Dy2O2(SO4) (C2/c) | DFT-r2SCAN | average QTAIM charge of Dy: 2.23 e | average QTAIM charge of S: 4.10 e | average QTAIM charge of O: -1.43 e
Ti3TaRu4 (Pmmm) | DFT-r2SCAN | elastic stiffness constant C11: 451 GPa | elastic stiffness constant C12: 136 GPa | elastic stiffness constant C13: 137 GPa | elastic stiffness constant C22: 393 GPa | elastic stiffness constant C23: 194 GPa | elastic stiffness constant C33: 391 GPa